Simulation summary

According to r2SCAN, the V_Ta[0] defect in cubic potassium tantalum oxide (35-atom cell) has a mean outward shift of the defect site's first shell of neighbours of 0.132 Å and a largest shift of a host atom of 0.171 Å.

At the PBE+D3(BJ) level, the V_Te[0] defect (site 6 of 7) in monoclinic ordered W0.5Mo0.5Se0.25Te1.75 in Pm (24-atom cell) shows a mean outward shift of the defect site's first shell of neighbours of 0.114 Å and a largest shift of a host atom of 0.145 Å.

At the PBE level, the V_Al[0] defect (site 4 of 6) in trigonal Al6As5Sb in P3m1 (36-atom cell) shows a mean outward shift of the defect site's first shell of neighbours of -0.248 Å and a largest shift of a host atom of 0.558 Å.

At the PBE level, the Al_Cu[0] defect (site 2 of 2) in tetragonal Cu3Al in P4/mmm (32-atom cell) shows a mean outward shift of the defect site's first shell of neighbours of 0.020 Å and a largest shift of a host atom of 0.099 Å.

At the PBE level, the V_Al[0] defect (site 1 of 2) in rhombohedral ScGaAl2O6 in R3 (40-atom cell) shows a mean outward shift of the defect site's first shell of neighbours of 0.213 Å and a largest shift of a host atom of 0.300 Å.

At the PBE+D3(BJ) level, a neutral W vacancy (next to 6 Se) in WSeS in P-6m2 (24-atom cell) shows a mean outward shift of the defect site's first shell of neighbours of -0.083 Å and a largest shift of a host atom of 0.084 Å.

At the PBE level, the V_C[0] defect in cubic Si4GeC3 in P-43m (32-atom cell) shows a mean outward shift of the defect site's first shell of neighbours of 0.084 Å and a largest shift of a host atom of 0.424 Å.

According to PBE, a neutral Si vacancy in Sn3Si in P-4m2 (32-atom cell) has a mean outward shift of the defect site's first shell of neighbours of -0.399 Å and a largest shift of a host atom of 0.458 Å.

At the PBE level, the P_Al[0] defect (next to 4 P) in tetragonal ordered AlP0.75As0.25 in P-4m2 (under +1.5% of biaxial strain in the (001) plane, 32-atom cell) shows a mean outward shift of the defect site's first shell of neighbours of 0.013 Å and a largest shift of a host atom of 0.041 Å.

At the PBEsol level, the v_Hg[0] defect (site 2 of 2) in orthorhombic Hg4GaVO8 in F222 (28-atom cell) shows a mean outward shift of the defect site's first shell of neighbours of 0.405 Å and a largest shift of a host atom of 0.465 Å.

According to r2SCAN, the V_Al[0] defect (site 1 of 6) in monoclinic Al6N5P in Cm (36-atom cell) has a mean outward shift of the defect site's first shell of neighbours of 0.036 Å and a largest shift of a host atom of 2.456 Å.

According to PBEsol, the V_P[0] defect (next to 2 Ga and 2 In) in orthorhombic ordered In0.25Ga0.75P0.5As0.5 in Pmm2 (under +1% of biaxial strain in the (001) plane ({001} on the underlying tetragonal axes), 32-atom cell) has a mean outward shift of the defect site's first shell of neighbours of -0.179 Å and a largest shift of a host atom of 0.513 Å.

According to PBEsol, a neutral B vacancy in YNi2B2C in I4/mmm (30-atom cell) has a mean outward shift of the defect site's first shell of neighbours of -0.208 Å and a largest shift of a host atom of 0.208 Å.

According to PBE, the P_Ge[0] defect in chalcopyrite ZGP in I-42d (32-atom cell) has a mean outward shift of the defect site's first shell of neighbours of -0.042 Å and a largest shift of a host atom of 0.054 Å.

At the PBEsol level, the V_Zn[0] defect in trigonal ordered Mg0.5Zn0.5O in P3m1 (under +2% of biaxial strain in the (0001) plane, 36-atom cell) shows a mean outward shift of the defect site's first shell of neighbours of 0.291 Å and a largest shift of a host atom of 0.565 Å.

According to PBEsol, the V_Al[0] defect (site 2 of 3) in monoclinic Al5InN6 in P2/m (24-atom cell) has a mean outward shift of the defect site's first shell of neighbours of 0.136 Å and a largest shift of a host atom of 0.212 Å.

According to PBE, the V_F[0] defect (site 1 of 3) in alpha-calcium pentafluoroaluminate (28-atom cell) has a mean outward shift of the defect site's first shell of neighbours of -0.048 Å and a largest shift of a host atom of 0.065 Å.

At the PBEsol level, the V_O[0] defect (site 4 of 6) in trigonal Mg3MnZn2O6 in P3m1 (36-atom cell) (remark: not the ground state) shows a mean outward shift of the defect site's first shell of neighbours of -0.222 Å and a largest shift of a host atom of 0.361 Å.

At the PBE level, the V_In[0] defect in wurtzite indium(III) phosphide in P6_3mc (36-atom cell) shows a mean outward shift of the defect site's first shell of neighbours of -0.129 Å and a largest shift of a host atom of 0.160 Å.

At the PBE level, the Fe_Ni[0] defect in cubic Co3NiFe4 in Im-3m (32-atom cell) shows a mean outward shift of the defect site's first shell of neighbours of -0.014 Å and a largest shift of a host atom of 0.020 Å.

According to PBEsol, a neutral In-on-Al antisite in ScInGaAlN4 in P2/m (32-atom cell) has a mean outward shift of the defect site's first shell of neighbours of 0.119 Å and a largest shift of a host atom of 0.126 Å.

At the LDA level, the C_Si[0] defect in hexagonal NbSiC2 in P6_3mc (32-atom cell) shows a mean outward shift of the defect site's first shell of neighbours of -0.235 Å and a largest shift of a host atom of 0.360 Å.

According to LDA, the V_Br[0] defect in trigonal MgSn2Br6 in P-31m (27-atom cell) has a mean outward shift of the defect site's first shell of neighbours of -0.215 Å and a largest shift of a host atom of 0.470 Å.

At the r2SCAN level, the V_Cd[0] defect (site 1 of 2) in monoclinic MgCd2Zn3O6 in Cm (36-atom cell) shows a mean outward shift of the defect site's first shell of neighbours of 0.048 Å and a largest shift of a host atom of 0.168 Å.